Compound, Symmetry, Case, Functional, Remark, Result
Ge, P42/mnm, "(001) surface, 10.0 Å film, hydrogen-capped", hybrid DFT (HSE06), -, distance between the film's outermost nuclei other than H 7.540 Å; shortest distance between two atoms other than H 2.459 Å
orthorhombic Ti3TaC4, "Cmmm, #65", "neutral missing tantalum atom (V_Ta), 48 atoms per supercell", DFT (r2SCAN), -, mean outward shift of the defect site's first shell of neighbours 0.067 Å; largest shift of a host atom 0.085 Å
orthorhombic Hg3CdS4, "Pmn21, #31", "gold incorporated on the cadmium sublattice (Au_Cd), 1/4 substitution", DFT (PBEsol), -, substitution energy 2.0 eV
TiTa2NbCo8, Cm, "Zr substituting for Ta (next to 12 Co, 3 Ta and 1 Ti), 1 in 6", MACE-MPA-0 (machine-learned potential), -, substitution energy -0.1 eV
monoclinic SiS2 (silicon disulfide), "P21/c, #14", "iodine incorporated on the sulfur sublattice (I_S) (site 2 of 2), 1/24 substitution", DFT (LDA), -, theoretical widest gap near the Fermi level 1.736 eV; theoretical gap between filled and empty levels 0.339 eV
SrCa2Pt9, R-3m, "Ta substituting for Sr, 1 in 4", DFT (r2SCAN), -, lattice constant a 5.409 Å; lattice constant c 26.41 Å; mean distance from the doped site to its 20 nearest neighbours 3.435 Å; change in volume per atom 0.000 %
In2PAs, Pmn21, "(100) surface, 4.2 Å film", DFT (PBEsol), -, surface energy 0.5 J/m2
tetragonal Al3Rh4Ti, "P4/mmm, #123", "neutral missing rhodium atom (V_Rh), 32 atoms per supercell", DFT (PBEsol), -, density of states within about 0.4 eV of the Fermi level 0.424 states/eV per atom
InSn2Te4, I-42d, -, PET-OMat-S (machine-learned potential), -, formation energy -0.2 eV/atom
monoclinic Al2Au6Pd3Ni5, "C2, #5", -, EAM (force field), -, volume 15 Å³/atom
orthorhombic InZn3Ag4Sr2, "C222, #21", "copper incorporated on the zinc sublattice (Cu_Zn) (8-fold site), 1/9 substitution", DFT (r2SCAN), -, substitution energy 0.5 eV
tetragonal GaAg3Mg4, "P4/mmm, #123", "zinc incorporated on the silver sublattice (Zn_Ag) (site 2 of 2), 1/12 substitution", optB88-vdW, doubtful: it includes the strain energy of another functional's geometry, substitution energy 0.5 eV
orthorhombic AlGa3InP3As2, "C222, #21", -, DFT (r2SCAN), -, mean electron effective mass 0.12 m_e
Ta4Nb3, R-3m, -, r2SCAN+SOC, -, volume 18 Å³/atom
hexagonal AlMgCa (10-10), "P-62m, #189", t_film = 20.3 Å, DFT (r2SCAN), -, surface energy 1.0 J/m2
rhombohedral Ni4Pd2Co, "R3m, #160", -, SevenNet-l3i5 (machine-learned potential), -, shear modulus (Hill average) 68.84 GPa; Young's modulus (Hill average) 184.6 GPa; elastic constant C11 303.4 GPa; elastic constant C12 149.9 GPa; elastic constant C13 123.2 GPa; elastic constant C33 338.2 GPa
orthorhombic ZnCa2SrO4, "Cmcm, #63", -, r2SCAN+rVV10, -, formation energy -2.8 eV/atom
monoclinic Nb2Ti3C4, "C2/m, #12", -, DFT (PBEsol), -, volume 11 Å³/atom
monoclinic Hf4SiC2, "P21/m, #11", "neutral missing silicon atom (V_Si), 28 atoms per supercell", DFT (PBEsol), -, density of states within about 0.4 eV of the Fermi level 0.479 states/eV per atom
tetragonal SnAgBaNaSe4 (100), "I-4, #82", t_film = 11.1 Å, N12-SX, -, ionization energy 6.0 eV
cubic Ga2IrCr (110), "Fm-3m, #225", t_film = 8.5 Å, DFT (PBEsol), -, density of states within about 0.2 eV of the Fermi level 0.424 states/eV per atom; spin polarisation near the Fermi level 8.93 %; largest spin moment on one atom 3.138 μB
tetragonal Fe3Ti2Zr, "P4/mmm, #123", -, DFT (PBEsol), -, bulk modulus 195 GPa
Ta9VMo6, Cm, far pair, hybrid DFT (HSE06), doubtful: it includes the strain energy of another functional's geometry, interaction energy of the pair (negative for attraction) -0.092 eV
trigonal Ti2ScCaBa2O9, "P-3m1, #164", -, DFT (PBEsol), -, elastic Debye temperature 584.5 K